Simulation summary

Calculations on a Si vacancy with added 4 H near the interface of nitrided SiO2 on 4H-SiC(11-20) (interface 1, depth 2.2 Å on the 4H-SiC side) with DFT-HSE06 (remark: one site in one model; the defect moves or rebonds away from this site; not checked against measurements) yield a binding energy (positive if bound) relative to 4 separate atoms of interstitial H 6.8 Å into the 4H-SiC (Fermi level at the VBM of 4H-SiC) of 6.29 eV.